VNb$_3$ in P4/mmm; MS2; density of states N(E) averaged over approximately E$_F$ ± 0.2 eV: 1.705 states/eV per atom; ⟨v$_F$⟩: 3.994 10⁵ m/s
Zr$_4$Au in I4/mmm; DFT (PBEsol) (remark: without LO-TO splitting); highest optical phonon frequency at Γ: 209 cm-1